Simulation summary

Q: What does LDA give for InGa2PAs2 [P3m1, No. 156] (+1% uniaxial strain along [11-20])?
A: The computed energy band gap is 0.00 eV.

Task: estimate the HSEsol result for CaCdBr4 [C2/m, No. 12].
Answer: computed energy band gap 4.14 eV